Compound; Symmetry; Case; Method; Remark; Transition level above valence band (+1/-1) [eV]; Transition level below conduction band (+1/-1) [eV]
Bi3Al5O12; Ia-3d; Cl on O's site; DFT-HSE06; further charges may be stable; 3.50; 0.86
NaP15; P-1, No. 2; point defect O_P, site 2i at 0.11 0.91 0.35; DFT-HSE06; -; 1.47; 0.57